Calculated properties

Crystal; Symmetry; Method; Remark; Surface energy γ [J/m2]
(110) CdCr2Se4 spinel surface; -; r2SCAN meta-GGA; may be polar; 0.75
(021) MgAl6SiP8 surface; Pm, monoclinic; r2SCAN meta-GGA; -; 0.91
(10-11) HfTiC surface; P6_3/mmc, hexagonal; DFT (PBEsol); -; 2.30
(010) ordered In0.5Ga0.5N surface; Pmc2_1, orthorhombic; r²SCAN+rVV10; -; 1.84
(100) Ti2TcAl surface; Cmcm, orthorhombic; r2SCAN meta-GGA; -; 2.47
(10-17) La2PN surface; R-3m, rhombohedral; r2SCAN meta-GGA; -; 0.75
(110) Ru2ZrGe surface; Fm-3m, cubic; r²SCAN+rVV10; -; 2.41
(112) VCrP surface; Pnma, orthorhombic; r²SCAN+rVV10; -; 2.09